Calculated properties

- Zr(C2H5)Br3(ads) → Zr(C2H4)Br3(ads) + H(ads) on Al-terminated D023-ZrAl3(110): RPBE//rev-vdW-DF2 (remark: the barrier may be too low, as DFT didn't follow the whole path) reaction barrier measured from the adsorbed reactant 0.64 eV